{"compound": "Cl substituting for Ni at the Σ3 (111)[11̄0] symmetric tilt grain boundary in CsCl-type NiAl", "system": "1.76 solute atoms per nm²", "method": "r²SCAN", "remark": "not checked against measurements", "segregation energy at the most favourable site relative to the corresponding bulk NiAl site, negative if bound [eV]": -1.70}